Computed values

the surface step Ru(OH)* + H* → Ru* + H2O* on the Ru(10-15) surface was studied in RPBE//rev-vdW-DF2 (remark: this method puts whole depositions too far uphill), where its ΔE of reaction with adsorbates at infinite separation equals 0.58 eV. Within RPBE//rev-vdW-DF2, I atom transfer from adsorbed SiClI3 to the Si-terminated NbSi2(10-12) surface, leaving SiClI2* (remark: not checked against measurements) is found to have a ΔE of reaction with adsorbates at infinite separation of -1.35 eV. the reaction HCOOH* → COOH* + H* on Rh(111) was studied in rev-vdW-DF2 (remark: not checked against measurements), where its ΔE of reaction with adsorbates at infinite separation equals -0.59 eV. The reaction O-InMe2* + H → O-InMe(CH2)* + H2 (hydrogen abstraction by a radical; following O-H* + InMe3 → O-InMe2* + CH4; the grafted In is bonded to one O and one OH of the surface) on α-cristobalite SiO2(101) with a single-silanol surface concentration of 4.9 × 10¹⁴ cm⁻² (cell area 1.63 nm²) was studied in HSE06-D3(BJ)//r2SCAN+rVV10 (remark: not checked against measurements), where its energy of reaction ΔE_r (reactants and products both separated) equals 0.08 eV, its reaction energy ΔE from non-interacting reactants to adsorbed products, desorption not included equals -0.01 eV and its desorption energy E_des of the gaseous product equals 0.09 eV. The etch step (*Si)2(*SiBr)SiBr → the surface without it + SiBr2(g) (SiBr2 leaving, with its neighbour's Br; once the site has reacted with 1 Br2) on clean Si(100)-p(2×2) with buckled dimers (1.18 nm² supercell) was studied in HSE06-D3(BJ)//r2SCAN+rVV10 (remark: not checked against measurements; for the first to leave a perfect terrace; it's only for a move to another site), where its ΔE_rxn before desorption of the products equals 3.03 eV. the surface reaction Mo(NH3)Br(ads) → Mo(NH3)(ads) + Br(ads) on the Mo/N-terminated (001) plane of β-Mo2N was studied in r2SCAN+rVV10//rev-vdW-DF2 (remark: this method puts whole depositions too far uphill), where its ΔE of reaction with adsorbates at infinite separation equals 0.16 eV. the elementary step CH2CCHCC* → CHCCHCC* + H* at the Al/Rh-terminated (110) surface of RhAl was studied in rev-vdW-DF2 (remark: not checked against measurements), where its ΔE of reaction with adsorbates at infinite separation equals -0.06 eV. Br atom transfer from adsorbed SiH3Br to the Si-terminated Mo3Si(110) surface, leaving SiH3* was studied in rev-vdW-DF2 (remark: not checked against measurements), where its ΔE of reaction with adsorbates at infinite separation equals -0.06 eV. Within optB88-vdW//rev-vdW-DF2, the dissociation of adsorbed SiH2F into adsorbed SiH2 and F on Mo(111) (remark: not checked against measurements) is found to have a ΔE of reaction with adsorbates at infinite separation of -0.17 eV. Within rev-vdW-DF2, the reaction CH3NH2* → CH2NH2* + H* on Si-terminated C49-TiSi2(021) (axes a < c < b) (remark: not checked against measurements) is found to have a ΔE of reaction with adsorbates at infinite separation of -0.45 eV. Ti(N(CH3)2)2Cl2* + AlI3* → Ti(N(CH3)2)2Cl* + AlClI3* on the Al-terminated Al3Ti(110) surface was studied in rev-vdW-DF2 (remark: this method puts whole depositions too far uphill; a bond is so stretched that an adsorbate may be little more than its pieces), where its ΔE of reaction with adsorbates at infinite separation equals 0.76 eV. Within RPBE//r2SCAN+rVV10, the etch step *WO + *F → WOF(g) (the W is an adatom, and takes F from the terrace) on W(110) with 0.9×10¹⁴ F/cm² on its terrace (1.13 nm² supercell) (remark: not checked against measurements) is found to have a ΔE_rxn before desorption of the products of -1.26 eV. Within RPBE//rev-vdW-DF2, the reaction Al(C2H5)* → Al* + C2H5* on Al/Sc-terminated Al3Sc(111) precovered with 13.8 Al per nm² (supercell area of 1.16 nm²) (remark: this method puts whole depositions too far uphill) is found to have a ΔE of reaction with adsorbates at infinite separation of 0.58 eV. Within RPBE//rev-vdW-DF2, NH* + O* → OH* + N* on Co(0001) (remark: not checked against measurements) is found to have a ΔE of reaction with adsorbates at infinite separation of 0.45 eV. loss of one H atom from adsorbed CHCHCHCHCH to the surface, forming CHCHCCHCH* and H*, on Al-terminated CuAl2(001) (θ phase) was studied in r2SCAN+rVV10//rev-vdW-DF2 (remark: not checked against measurements), where its ΔE of reaction with adsorbates at infinite separation equals 0.19 eV. Within r2SCAN+rVV10//rev-vdW-DF2, the conversion of Si2H6* and I* into SiH3SiH2* and HI* over the silicon-terminated (10-11) facet of hexagonal MoSi2 (remark: not checked against measurements; the surface itself rearranges; a bond is so stretched that an adsorbate may be little more than its pieces) is found to have a ΔE of reaction with adsorbates at infinite separation of 0.51 eV. Within optB88-vdW//rev-vdW-DF2, the reaction Si2H6* → 2 SiH3* on Ni-terminated δ-Ni2Si(100) (axes b < a < c) (remark: not checked against measurements) is found to have a ΔE of reaction with adsorbates at infinite separation of -0.70 eV. Within HSE06-D3(BJ)//r2SCAN+rVV10, the reaction NH2* + HexSH → C6H13S* + NH3 (HexSH = hexanethiol) on a-Si3N4 with an areal density of 4.3 per nm² for NH2 and 4.3 per nm² for NH (surface cell area 1.16 nm²) (remark: not checked against measurements; its edge-sharing tetrahedra may be unusually reactive; one patch of a glass that a learned potential made; the slab has a lower form) is found to have a reaction energy including product desorption, relative to the separated reactants of -0.55 eV. the reaction CH3CH* → CH3C* + H* on Si-terminated ZrSi2(021) (axes c < a < b) was studied in optB88-vdW//rev-vdW-DF2 (remark: not checked against measurements), where its ΔE of reaction with adsorbates at infinite separation equals -0.22 eV. Within HSE06-D3(BJ)//r2SCAN+rVV10, the reaction O-H* + Ru(EtCp)(NC4H4) → O-Ru(NC4H4)* + EtCpH (Ru(EtCp)(NC4H4) = (ethylcyclopentadienyl)(pyrrolyl)ruthenium) on amorphous Al2O3 with 7.2 OH/nm² (surface cell area 1.11 nm²) (remark: not checked against measurements; one patch of a glass that a learned potential made; the slab has a lower form) is found to have a ΔE_r for forming the adsorbed products from the non-interacting reactants of 0.34 eV, a reaction energy including product desorption, relative to the separated reactants of 1.90 eV, a reaction energy between isolated reactants and isolated products, surface annealed of 1.49 eV and a product desorption energy of 1.56 eV. The reaction Cl* + H* → HCl(g) (recombinative desorption; both atoms leave one Ge atom) with both atoms from the first of two neighbouring top atoms that aren't dimerised (GeH-Cl and SnH-H) on otherwise hydrogen-terminated Ge(001) 2x1 surface (2.56 nm² supercell) was studied in rev-vdW-DF2//r2SCAN+rVV10 (remark: not checked against measurements), where its reaction energy with products at infinite separation equals 0.95 eV, its energy of reaction to the adsorbed products (desorption not included) equals 0.78 eV and its E_des of the gaseous product equals 0.17 eV. Within HSE06-D3(BJ)//r2SCAN+rVV10, the reaction O-H* + Ru(EtCp)2 → O-Ru(EtCp)* + EtCpH (Ru(EtCp)2 = bis(ethylcyclopentadienyl)ruthenium) at a full inhibitor layer of 3-hexyne (bound by hexyne + H* → C6H11*; 2.5 per nm²) on amorphous HfO2 with 6.7 OH/nm² (surface cell area 1.19 nm²) (remark: not checked against measurements; one patch of a glass that a learned potential made) is found to have a reaction energy including product desorption, relative to the separated reactants of 1.84 eV. Within optB88-vdW//r2SCAN+rVV10, the reaction O-H* + Hf(MeCp)2Me(OMe) → O-Hf(MeCp)2(OMe)* + CH4 (Hf(MeCp)2Me(OMe) = methoxo(methyl)bis(methylcyclopentadienyl)hafnium) on model native oxide of W: a-WO3, 4.1 OH nm⁻² (surface cell area 1.46 nm²) (remark: not checked against measurements; one patch of a glass that a learned potential made) is found to have a ΔE_r for forming the adsorbed products from the non-interacting reactants of -3.50 eV, a reaction energy including product desorption, relative to the separated reactants of -3.19 eV and a product desorption energy of 0.32 eV. Within r2SCAN+rVV10//rev-vdW-DF2, Cl abstraction from adsorbed SiCl3OC(CH3)(CHC(CH3)(O)), giving SiCl2OC(CH3)(CHC(CH3)(O))* + Cl*, on Co/Si-terminated CoSi(100) (remark: not checked against measurements; a lower, chelated state may have been missed; the slab's lower magnetic state isn't used) is found to have a ΔE of reaction with adsorbates at infinite separation of -1.24 eV.